Compound	Symmetry	Case	Method	net atomic charge of V from Bader analysis, defect charge state +1 [e]	net atomic charge of V from Bader analysis, defect charge state 0 [e]
MgZnSe2	#115	vanadium replacing Zn, ordered alloy	r²SCAN+rVV10	1.43	1.24